TiN(111) with NH adsorbed at 100% of the lattice positions that the next N atoms would occupy, surface Ti atom (bonded to 3 N, and to O of the adsorbate; 0.7 Å above the adsorbate-free surface's top heavy atom) beside intact adsorbed OH, adsorption density 1.08 nm⁻² / RPBE ΔSCF on r2SCAN+rVV10 geometries (remark: its lab check passed, but had no case like this; an idealized termination; its calibration, in a metal, may not carry over; a bond of the surface opens) / EB(Ti 2p3/2) (EF = 0, calibrated to one experimental line): 455.67 eV
bare (100)-oriented germanium surface with asymmetric dimers in a primitive (2×2) pattern, Ti atom (bonded to 4 Cl, and to Ge of the surface) of intact adsorbed TiCl4, adsorption density 0.78 nm⁻² / PBEsol ΔSCF on r2SCAN+rVV10 geometries (remark: its lab check passed, but had no case like this; its calibration, in a metal, may not carry over; less sure, as electrons probably drifted into a level that the hole pulls down; less sure for a transition metal in a compound) / EB(Ti 2p3/2) (adsorbate-free surface E_vac = 0, calibrated to one experimental line): 460.68 eV
bare anatase-phase TiO2 (101) substrate, surface Ti atom (bonded to 5 O, and to Cl of the adsorbate; 0.7 Å below the adsorbate-free surface's top heavy atom; one of 2 alike) beside intact adsorbed AlCl3, adsorption density 0.86 nm⁻² / r2SCAN ΔSCF on r2SCAN+rVV10 geometries (remark: its lab check passed, but had no case like this; its calibration, in a metal, may not carry over; less sure for a transition metal in a compound) / EB(Ti 2p3/2) (adsorbate-free surface E_vac = 0, calibrated to one experimental line): 463.35 eV